DFT results

* a-InGaZnO4 (cooling rate 3 K/ps), O atom (bonded to 1 In, 2 Ga and 1 Zn; 2.91 Å from the defect) at an O vacancy (charge 0; the missing O was bonded to 2 In, 1 Ga and 1 Zn; nearest metals Ga at 1.5 Å, Zn at 1.8 Å, In at 2.0 Å, In at 2.5 Å and Zn at 3.3 Å): LAK on r2SCAN geometries (remark: such values missed their lab check; a learned potential made the glass) oxygen-17 quadrupolar coupling C_Q 2.96 MHz
* gas-phase dissociation n-C3F7OCH3⁻ (in loosely held pieces) → CH3OCFCF2CF3⁻ + F, parent molecule: heptafluoropropyl methyl ether: ωB97M-V//ωB97X-D3(BJ) (remark: not checked against measurements) dissociation energy D_0 4.28 eV
* wurtzite AlN co-doped with Mg (8.33% of cation sites) and Ti (8.33% of cation sites), (0001) film, equibiaxial strain +2%, one SQS realization, cell contents Al40Mg4Ti4N48: r2SCAN+rVV10 (remark: not checked against measurements) piezoelectrically stiffened longitudinal sound velocity along the c axis 9.73 km/s
* normal O site near the interface of an amorphous HfO2 film on amorphous InGa3Zn2O8, 0.1 Å into the amorphous HfO2 from interface 2, total charge +1, reaction: O-H → H on another O, sought towards the channel's middle: HSE06 (remark: one path at one site in one model; not checked against measurements) Ea,fwd 0.08 eV, reverse activation energy 0.57 eV, ΔE_rxn -0.49 eV
* beta-silicon nitride, Ir interstitial, ground-state configuration in each charge state: HSE06 (remark: not checked against measurements) ΔV_rel (q = -1, EF = EV) 4.6 Å³, V_rel (q = -1, EF = CBM) 2.4 Å³, ∂E^f/∂ε_biax, (001) plane, tensile ε > 0, q = -1, EF = VBM -40 meV/%, strain derivative of the defect formation energy for uniaxial stress along [100] (tensile strain positive), charge state -1, EF at the VBM, minimum over defect orientations -158 meV/%, upper limit over orientations of the formation energy vs. tensile strain slope, uniaxial stress along [100], charge -1, Fermi energy at the valence band edge 116 meV/%
* copper dialuminide (space group I4/mcm), argon displaced off-center from the copper lattice site: PBEsol + defect scattering theory (remark: not checked against measurements; a host atom left its site as it relaxed) direction-averaged residual resistivity per atomic percent in the dilute limit 12.8 μΩ cm per at.%
* restructured surface of fluorine-containing amorphous SiO2 following exchange of 2.8 oxygen atoms per nm² for 2 F apiece, surface area of 1.45 nm² per cell: r2SCAN+rVV10 (remark: one patch of a glass that a learned potential made) mean atoms-in-molecules (AIM) charge by Bader partitioning for added F with Si coordination number 1 -0.86 e, d(F-Si), mean for added F bonded to 1 Si 1.572 Å
* a regular Zr-O bond near the interface of amorphous ZrO2 on amorphous SiO2, 2.1 Å into the amorphous ZrO2 from interface 1, total charge 0, reaction: Zr-O + H2 → Zr-H + H-O: r2SCAN + transition-state theory with a kT/h prefactor (remark: one path at one site in one model; not checked against measurements) log10 of the ZPE-corrected forward rate constant in s⁻¹ at 125 °C -16.7, log10 of the ZPE-corrected forward rate constant in s⁻¹ at 400 °C -4.4, decadic logarithm of the ZPVE-corrected rate constant of the reverse reaction in s⁻¹ at 125 °C 10.2, decadic logarithm of the ZPVE-corrected rate constant of the reverse reaction in s⁻¹ at 400 °C 11.5
* Ir(111) surface with a 1/4 ML (2×2) oxygen overlayer in fcc hollow sites, C atom (in C10H28N5Ta; bonded to 3 H and N; one of 9 alike) of reacted Ta(NMe2)5 (split into C10H28N5Ta (on Ir and O) and 2 × H (on Ir)), at a coverage of 0.98/nm²: RPBE ΔSCF on r2SCAN+rVV10 geometries (remark: its lab check passed, but had no case like this; other products may be lower) C 1s core-level binding energy (CLBE, Fermi-level reference, aligned to one measured peak) 285.64 eV
* the gas-phase ion-pair formation e⁻ + CF2ICF2I → CF2I⁺ + CF2I⁻ + e⁻, parent molecule: tetrafluoro-1,2-diiodoethane: CCSD(T)//ωB97X-D3(BJ) (remark: not checked against measurements) thermochemical threshold Eth(0 K) 9.26 eV
* Nb-site W in amorphous Ni60Nb40, average over sites: PBEsol on r2SCAN geometries (remark: not checked against measurements; a learned potential made the glass; only 2 sites gave a value) substitution energy with bulk W and bulk Nb as reference states 0.59 eV
* amorphous multicomponent oxide with In, Ga and Zn cations in a mole ratio of 1:2:1, Zn atom (bonded to 5 O at 1.86 to 2.31 Å), quenched, defect-free, sample ID 1: r2SCAN with semicore states (remark: such values missed their lab check; a learned potential made the glass) ⁶⁷Zn quadrupolar coupling constant C_Q -27.2 MHz